First-principles data

Task: estimate the DFT (r2SCAN) result for Mo(110) under a methylated silica monolayer that faces it with 4 metal-bound oxygens per Si8O12 cell (a proxy for a low-k dielectric) (remark: not checked against measurements; an idealized interface).
Answer: energy gained as the hydroxylated monolayer bonds to the metal and releases H2 (positive if favorable) 0.935 J/m²